{"compound": "clean (100)-oriented tungsten surface", "system": "one impact of a neutral 25 eV He atom, incident along the normal, on a line that passes 0.46 Å from W at the top and 1.80 Å from W 1.5 Å below the top, slab at 0 K, at the moment of the greatest force on the projectile", "method": "r2SCAN+rVV10 on r2SCAN geometries", "remark": "not checked against measurements; one trajectory, not a mean", "potential energy (relative to the slab at rest and the projectile far away) [eV]": 20.45}
{"compound": "aqueous cleavage of the Si-O bond of Si(CH2NH2)(OH)2-OSiH3 (a cluster model of a low-k film or a silane's monolayer) by acid hydrolysis with H3O⁺", "system": "explicit solvation by 3 further H2O, 1 mol dm⁻³ etchant, by an associative mechanism", "method": "ωB97M-V/SMD//B3LYP-D4", "remark": "this method missed its lab check", "Gibbs energy of the reactant complex relative to the separated reactants (25 °C) [kJ/mol]": -61.0, "Gibbs energy of the intermediate relative to the separated reactants (adduct, 25 °C) [kJ/mol]": 8.6, "Gibbs energy of the product complex relative to the separated reactants (25 °C) [kJ/mol]": -46.6}
{"compound": "hydrogenated amorphous silicon carbide (a-SiC:H, 42 at.% H, Si40C44H60 cell)", "system": "reaction Si-Si + H2 → Si-H + H-Si of one molecule with one Si-Si bond, at one 2.29 Å bond picked for a low transition state, with the attacked Si bonded to 2 C and 2 Si, and the leaving Si to 1 H, 2 C and 1 Si at angles of 94°, 107° and 116° to the bond", "method": "r2SCAN+rVV10", "remark": "the glass is a bond-switching model", "zero-point correction to the energy of the molecule beside the bond before it reacts (relative to the free gas and the empty glass) [eV]": 0.10}
{"compound": "the gas-phase ion-pair formation e⁻ + LaMe2 → LaMe⁺ + CH3⁻ + e⁻", "method": "r2SCAN-D4//ωB97X-D3(BJ)", "remark": "not checked against measurements", "thermochemical threshold energy at 0 K [eV]": 7.94}
{"compound": "amorphous In-Ga-Zn oxide (In:Ga:Zn = 5:1:6)", "system": "Ga atom (bonded to 4 O; to 5 O without the defect; 2.05 Å from the defect) at an O vacancy (charge +2; the missing O was bonded to 1 In, 1 Ga and 2 Zn; nearest metals Zn at 2.0 Å, Ga at 2.1 Å, In at 2.3 Å, Zn at 2.8 Å and Zn at 3.0 Å)", "method": "DFT (r2SCAN)", "remark": "such values missed their lab check; a learned potential made the glass", "quadrupole coupling C_Q of ⁷¹Ga [MHz]": 27.0, "field-gradient asymmetry η": 0.48}
{"compound": "amorphous InGaZnO4 of low density (4.75 g/cm³)", "system": "O atom (bonded to 2 In, 1 Ga and 1 Zn; 3.38 Å from the defect) at interstitial H (charge +1; as a hydroxyl; nearest metals In at 2.6 Å, In at 2.6 Å, In at 3.0 Å, Ga at 3.0 Å and Zn at 3.3 Å)", "method": "LAK on r2SCAN geometries", "remark": "such values missed their lab check; a learned potential made the glass", "quadrupole coupling C_Q of ¹⁷O [MHz]": 3.13}
{"compound": "the gas-phase dissociative ionization e⁻ + PMe2 → PMe + CH3⁺ + 2 e⁻", "method": "B2GP-PLYP-D3(BJ)//ωB97X-D3(BJ)", "remark": "not checked against measurements", "thermochemical threshold energy at 0 K [eV]": 12.58}
{"compound": "the gas-phase dissociative electron attachment e⁻ + RhH(PF3) → Rh(PF3) + H⁻", "method": "PBE0-D3(BJ)//ωB97X-D3(BJ)", "remark": "not checked against measurements", "thermochemical threshold energy at 0 K [eV]": 2.08}
{"compound": "gaseous GaMe(dmae)", "system": "name: (2-dimethylaminoethoxo)(methyl)gallium", "method": "B2GP-PLYP-D3(BJ)//ωB97X-D3(BJ)", "remark": "not checked against measurements", "vertical ionization energy [eV]": 6.26, "adiabatic ionization energy [eV]": 5.04, "vertical electron affinity [eV]": 0.21, "adiabatic electron affinity [eV]": 0.80, "anion vertical detachment energy [eV]": 1.40}
{"compound": "porous organosilicate glass (SiCOH) with two methyl groups to three Si (modelled as Si27C18O45H54)", "system": "reaction Si-O + HBr → Si-Br + H-O of one molecule with one Si-O bond, at one 1.64 Å bond picked for a low transition state, with the attacked Si bonded to 3 O and 1 C, and the leaving O to 2 Si at an angle of 133° to the bond", "method": "r2SCAN+rVV10", "remark": "the glass is a bond-switching model; rough, as the saddle's unstable mode wasn't resolved", "zero-point correction to the transition-state energy (relative to the free gas and the empty glass) [eV]": 0.11}
{"compound": "Sn at the symmetric Σ9 (114)[1-10] tilt GB in Mo (bcc)", "system": "areal solute density 1.19 atoms/nm²", "method": "DFT (r2SCAN)", "remark": "this method missed its lab check", "segregation energy from its most stable site in bulk Mo (negative if bound) (most stable site) [eV]": -1.23}
{"compound": "reaction Rh(cod)(Cp)* → Rh(cod)* + (Cp)* on Rh(111) precovered with 10.2 H per nm²", "system": "1.57 nm² cell, cod: 1,5-cyclooctadiene", "method": "r2SCAN+rVV10//rev-vdW-DF2", "remark": "the same calculation in rev-vdW-DF2 missed its lab check on clean surfaces' barriers; the saddle is mainly another motion than the bond's breaking; the slab's lower magnetic state isn't used", "activation barrier from the adsorbed reactant [eV]": 0.79}
{"compound": "slab model of the monoclinic Hf0.5Zr0.5O2 (-101) surface (P21/c, free-standing, 8 cation layers)", "system": "alternate-plane Hf/Zr ordering, with in-plane lattice relaxation, areas of the bulk-truncated slab, bare surfaces", "method": "r2SCAN+rVV10", "remark": "the same calculation in HSE06 missed its lab check; the k-mesh can miss a band edge", "ionisation energy (from the bulk band edge, mean of both faces) [eV]": 6.84}
{"compound": "GaN (wurtzite), Mg content 12.5% and Mo content 4.17% of cation sites", "system": "fully relaxed, single Ga40Mg6Mo2N48 SQS", "method": "r2SCAN+rVV10", "effective coordination number of Ga": 3.9, "mean bond length of Ga [Å]": 1.943, "effective coordination number of Mg": 3.9, "mean bond length of Mg [Å]": 2.047, "effective coordination number of Mo": 3.9, "mean bond length of Mo [Å]": 1.870}
{"compound": "hydroxylated bixbyite Y2O3(111) surface with 3.1 bridging OH groups per nm²", "system": "surface Y atom (bonded to 5 O; 1.4 Å below the adsorbate-free surface's top heavy atom) beside the adsorbed product of the step O-H* + HfCl4 → O-HfCl3* + HCl, adsorption density 0.52 nm⁻²", "method": "r2SCAN ΔSCF on r2SCAN+rVV10 geometries", "remark": "its lab check passed, but had no case like this; its calibration, in a metal, may not carry over; the product may have lower forms; less sure for a transition metal in a compound", "core-level Y 3d5/2 binding energy (from the vacuum level of the adsorbate-free surface, calibrated to one measured line) [eV]": 160.28}
{"compound": "gas-phase negative ion formation via e⁻ + CrCl2 → CrCl⁻ + Cl", "method": "B2GP-PLYP-D3(BJ)//ωB97X-D3(BJ)", "remark": "not checked against measurements; a ground state's spin is unsure", "thermochemical threshold energy at 0 K [eV]": 2.69}
{"compound": "pseudomorphic Co on bare θ-TaN(0001), ending in Ta", "method": "r2SCAN+rVV10", "remark": "this method missed its lab check on wetting; the slab's magnetism may be an artefact; the reference is hcp Co, though this method puts fcc lower", "energy per atom to add monolayer 1 from the unstrained bulk metal (negative if it wets) [eV]": -0.13, "energy per atom to add monolayer 2 from the unstrained bulk metal [eV]": 0.36, "energy per atom to add monolayer 3 from the unstrained bulk metal [eV]": 0.48, "change in surface energy from the first monolayer, against the bulk metal [J/m²]": -0.29}
{"compound": "Si", "space_group": "Fd-3m", "system": "interstitial chromium atom at the Frank partial dislocation bounding an extrinsic stacking fault, Burgers vector 1/3⟨111⟩, line along ⟨110⟩, fault plane (111), core structure: 5/7 ring, with every atom fourfold, one defect per 15.4 Å of line", "method": "DFT (r2SCAN)", "distance from Cr to its nearest atom (in the bulk, charge +1) [Å]": 2.47, "Löwdin charge of Cr (in the bulk, charge +1) [e]": 0.72, "Hirshfeld moment of Cr (in the bulk, charge +1) [μB]": 3.52}
{"compound": "interstitial H near the interface of amorphous SiO2 on amorphous InGaZnO4", "system": "5.3 Å into the amorphous InGaZnO4 from interface 1, bonded to 1 O at charge +1, bonded to 1 Ga at charge -1, Fermi level at the VBM of amorphous InGaZnO4, against H2 molecules", "method": "hybrid DFT (HSE06)", "remark": "one site in one model; not checked against measurements", "formation energy (charge +1) [eV]": -2.97, "formation energy (charge -1) [eV]": 4.02}
{"compound": "Au", "space_group": "Fm-3m", "method": "r2SCAN with spin–orbit coupling", "remark": "not checked against measurements", "electron-phonon coupling constant λ": 0.227, "transport electron-phonon coupling constant λ_tr": 0.225, "logarithmic average phonon energy ω_log [meV]": 8.40, "measured": "electron–phonon coupling constant 0.13 (femtosecond pump-probe reflectivity)"}
{"compound": "bare RuAl(110)", "system": "surface Ru atom (bonded to 6 Al and 4 Ru, and to C of the adsorbate; 0.1 Å above the adsorbate-free surface's top heavy atom; one of 2 alike) beside reacted tricarbonyl(2,3-dimethylbutadiene)ruthenium (split into C8H10O2Ru (on Al and Ru) and CO (on Ru)), coverage 1.00 per nm²", "method": "PBEsol ΔSCF on r2SCAN+rVV10 geometries", "remark": "its lab check passed, but had no case like this; its calibration, in a metal, may not carry over; other products may be lower", "core-level Ru 3d5/2 binding energy (from the Fermi level, calibrated to one measured line) [eV]": 278.71}
{"compound": "SiO2 on 4H-SiC(0001) and (000-1) (model 4)", "system": "C atom (bonded to 1 C at 1.57 Å and 3 Si at 1.92 to 1.95 Å; 1.6 Å from the defect's centre; 1.3 Å into the 4H-SiC from the interface at the Si face (0001) of 4H-SiC) at a C dangling bond (backed by three C, a C on a Si site of the top layer) (charge 0; spin moment 1 μB; 1.1 Å into the 4H-SiC from the interface at the Si face (0001) of 4H-SiC) in a stack", "method": "PBEsol ΔSCF on HSE06 geometries", "remark": "atoms' shifts narrowly missed their lab check; one small model of the interface; the mean of any spin-split line", "core-level C 1s binding-energy shift (relative to the mean line inside the 4H-SiC without the defect) [eV]": 0.83}
{"compound": "H-precovered 4H-SiC(0001) surface with bilayer steps, bare only where the reaction needs open sites", "system": "reaction C2H2(g) → C2H2* (addition to dangling bonds; one C atom bonds to each site) at two neighbouring atoms of a step's edge (bare C and bare C), 2.62 nm² simulation cell", "method": "RPBE//r2SCAN+rVV10", "remark": "r2SCAN+rVV10 missed its lab check on barriers; a spin crossing wasn't calculated", "activation barrier (from the adsorbed state) [eV]": 0.54, "transition-state energy (relative to the separated reactants) [eV]": 0.61, "reverse barrier [eV]": 3.98, "overall barrier (largest rise from any state to a later one) [eV]": 0.61}
{"compound": "Ru vacancy on the Al/Ru-terminated (110) surface of Os2Al3-type Ru2Al3", "system": "ideal bulk termination", "method": "RPBE", "remark": "not checked against measurements; this ideal face wouldn't be stable in equilibrium; uses lower magnetic states in which it wasn't relaxed", "effective formation energy (against the bulk, stoichiometric crystal at 300 °C) [eV]": 0.48}